First-principles data

[DFT (r2SCAN)] cubic Ga₃In (Fm3̄m, No. 225): colour CIELAB (L*) = 98, colour CIELAB (a*) = 0.00, colour CIELAB (b*) = 0.00, colour CIELAB (C*) = 0.00
[r2SCAN+SOC] K2PbCl4F2 (C2/m): valence spin splitting = 0.00 meV, valence spin splitting coefficient α = 0.00 eV Å, conduction spin splitting = 0.00 meV, conduction spin splitting coefficient α = 0.00 eV Å